Formula	Space group	System	experimental value	Functional	Remark	Result
BaCaAs2	P-6m2, #187	+2% uniaxial strain along [1-100]	-	LDA	-	lowest optical phonon at the zone centre (negative if imaginary) 92.48 cm⁻¹
SbSO	I4/mmm	+2% uniaxial strain along [110]	-	r²SCAN	-	lowest optical phonon at the zone centre (negative if imaginary) -131.3 cm⁻¹
TiOs2Ge	Fm-3m	-	-	LDA	-	lowest optical phonon at the zone centre (negative if imaginary) 188.6 cm⁻¹
WZn7	Fm-3m, #225	-	-	GGA-PBEsol	-	lowest optical phonon at the zone centre (negative if imaginary) 52.36 cm⁻¹; electron-phonon coupling constant λ 0.235; electrons' mean free path at 300 K 12.65 nm
GaCl2I	C2/m, #12	-	-	r2SCAN+D3(BJ)	-	lowest optical phonon at the zone centre (negative if imaginary) 36.15 cm⁻¹
MoInO4	Cmmm, #65	-	-	r²SCAN	-	lowest optical phonon at the zone centre (negative if imaginary) -56.93 cm⁻¹
RbCa2TaO5	Immm, #71	-	-	SevenNet-l3i5 (machine-learned potential)	-	lowest optical phonon at the zone centre (negative if imaginary) 89.28 cm⁻¹
GaIn4As5	Cm, #8	-	-	r²SCAN	-	lowest optical phonon at the zone centre (negative if imaginary) 50.68 cm⁻¹
Ru2HfGe2	I4/mmm, #139	-	-	PET-OMat-S (machine-learned potential)	-	lowest optical phonon at the zone centre (negative if imaginary) 50.47 cm⁻¹
RbAuF6	R-3m	on the lattice of CsAuF6	-	HSE06	-	lowest optical phonon at the zone centre (negative if imaginary) 15.26 cm⁻¹
antiperovskite Co3InN	-	-	-	MACE-MPA-0 (machine-learned potential)	-	lowest optical phonon at the zone centre (negative if imaginary) 104.0 cm⁻¹
Ca4Ga6O13	I-43m	on the lattice of Ca4Al6O13	-	HSE06	-	lowest optical phonon at the zone centre (negative if imaginary) -53.16 cm⁻¹
Be2SSe	P-4m2	at 1.5 GPa	-	PET-OMat-S+D3(BJ) (machine-learned potential)	-	lowest optical phonon at the zone centre (negative if imaginary) 181.4 cm⁻¹
lithium niobate-type magnesium titanium trioxide	-	-	MgTiO3 (geikielite (hexagonal), R-3): refractive index = 2.19 (mean index)	r2SCAN+D3(BJ)	-	lowest optical phonon at the zone centre (negative if imaginary) 253.9 cm⁻¹; mean electronic relative permittivity 4.709; long-wavelength refractive index (mean over directions) 2.170; birefringence (extraordinary less ordinary index) -0.109
Cr2Ta2C3	C2/m, #12	+2% biaxial strain in the (010) plane	-	SevenNet-l3i5 (machine-learned potential)	-	lowest optical phonon at the zone centre (negative if imaginary) 83.58 cm⁻¹
Au2Mg3	R-3m, #166	on the lattice of Au2Ag3	-	PET-MAD-S 1.6 (machine-learned potential)	-	lowest optical phonon at the zone centre (negative if imaginary) 33.57 cm⁻¹
AlBN2	R3m	at 5 GPa	-	GGA-PBEsol	-	lowest optical phonon at the zone centre (negative if imaginary) 149.4 cm⁻¹; mean lattice thermal conductivity at 300 K 61.02 W/(m K); lattice thermal conductivity across the c axis at 300 K 70.05 W/(m K); mean lattice thermal conductivity at 300 K with a single isotope of each element 62.28 W/(m K)
MgAuIn	F-43m, #216	-	-	SOGGA	-	lowest optical phonon at the zone centre (negative if imaginary) 131.0 cm⁻¹
AlB2N2P	I-4m2, #119	-	-	GGA-PBEsol	-	lowest optical phonon at the zone centre (negative if imaginary) 277.3 cm⁻¹
Zn2LaS3	P-3m1, #164	-	-	HSE06	-	lowest optical phonon at the zone centre (negative if imaginary) -60.58 cm⁻¹
Mg2CdSc6Zn3	Cmmm, #65	-	-	PET-OMat-S (machine-learned potential)	-	lowest optical phonon at the zone centre (negative if imaginary) 69.73 cm⁻¹
SrAg6F8	R-3, #148	-	-	GGA-PBEsol	doubtful: it relaxed to a cell whose proportions differ from the given one's by over 8%	lowest optical phonon at the zone centre (negative if imaginary) 38.60 cm⁻¹; mean electronic relative permittivity 4.170; long-wavelength refractive index (mean over directions) 2.042
Ag2Au	I4/mmm, #139	-	-	GGA-PBEsol	-	lowest optical phonon at the zone centre (negative if imaginary) 83.99 cm⁻¹
Sr3AlO	Pm-3m, #221	-	-	GGA-PBEsol	-	lowest optical phonon at the zone centre (negative if imaginary) 81.75 cm⁻¹
SrHg3Ga	I4mm, #107	-0.75% uniaxial strain along [100]	-	r²SCAN	-	lowest optical phonon at the zone centre (negative if imaginary) 23.72 cm⁻¹
Ca3Ag2Zn2P4	P-3m1	-	-	HSE06	-	lowest optical phonon at the zone centre (negative if imaginary) 57.79 cm⁻¹
Ti5Al2	C2/m, #12	at 12 GPa	-	GGA-PBEsol	-	lowest optical phonon at the zone centre (negative if imaginary) 169.3 cm⁻¹
LiIrSe2	R-3m, #166	-1.5% biaxial strain in the (11-20) plane	-	r²SCAN	-	lowest optical phonon at the zone centre (negative if imaginary) 95.64 cm⁻¹
Ca2PF	Pmmn, #59	-	-	HSE06	-	lowest optical phonon at the zone centre (negative if imaginary) 96.38 cm⁻¹
MgZnGeSe4	I-4	on the lattice of ZnCdGeSe4	-	GGA-PBEsol	-	lowest optical phonon at the zone centre (negative if imaginary) 65.67 cm⁻¹; mean electronic relative permittivity 6.671; long-wavelength refractive index (mean over directions) 2.583; birefringence (extraordinary less ordinary index) 0.078
Au3InSnBi	R3	+1.8% shear strain between [11-20] and [1-100]	-	PET-OMAD-S (machine-learned potential)	-	lowest optical phonon at the zone centre (negative if imaginary) 30.51 cm⁻¹
MgHg2ZnTe4	P3m1	+1.12% shear strain between [11-20] and [0001]	-	HSE06	-	lowest optical phonon at the zone centre (negative if imaginary) 21.15 cm⁻¹